formula, space group, system, functional, remark, result
Cs2FeCdC6N6, "Fm-3m, #225", -, TPSS, doubtful: it includes the strain energy of another functional's geometry, ΔHf -0.2 eV atom⁻¹
tantalum molybdenum nitride (TaMo3N4), "P-3m1, #164", -, LDA, -, "near-Fermi-level density of states (DOS, window half-width ≈ 0.2 eV) 0.357 states/eV per atom"
tantalum niobium carbide (Ta4NbC5), "P-6m2, #187", -, GGA-PBEsol, -, elastic tensor component C33 766.1 GPa; elastic tensor component C44 78.88 GPa; Poisson's ratio νH in the Hill approximation 0.304; vL (polycrystal) 6.168 km/s; isotropic aggregate VS 3.275 km/s; θD from elastic constants 485.2 K
Sn3SiO8, C2/m, -, SevenNet-0 (machine-learned potential), -, mean atomic volume 11 Å³ per atom
bismuth yttrium aluminum oxide (Bi2YAlO6), "P4/mmm, #123", -, MACE-MPA-0 (machine-learned potential), -, softest optical mode frequency at q = 0 (negative if unstable) -279.3 cm-1
Ga2AlSbAs2, "Cm, #8", +1% biaxial strain in the (001) plane, GGA-PBEsol, -, electron effective mass m* 0.04 m_0
W2S3Te, "P3m1, #156", -, HSE06@PBE, -, calculated band gap Eg 1.0 eV
ε-iron monosilicide, "P213, #198", "+2% biaxial strain in the (111) plane, other dimensions held", PET-MAD-S 1.6 (machine-learned potential), -, strain energy per atom 13.54 meV per atom; average in-plane stress (tensile positive) 9.541 GPa